compound, space group, case, method, result
strontium rhodium germanide SrRhGe₃, I4mm, "(100) surface, 8.8 Å thick film", DFT-HSE06, theoretical VBM–CBM gap 0.0 eV
Pt-Cu-Zn compound PtCu₃Zn₄, Pmma, "gallium incorporated on the zinc sublattice (site 2 of 2), 1/16 substitution", DFT-r2SCAN, substitution energy 0.0 eV
indium gallium aluminum nitride In₂Ga₂AlN₅, C2, "(100) surface, 7.4 Å thick film", DFT-r2SCAN, surface energy σ 2.5 J/m2
Ru-Rh-Pt-Al compound RuRhPtAl₃, Amm2, "(010) surface, 4.2 Å thick film", DFT (LDA), work function Φ 4.9 eV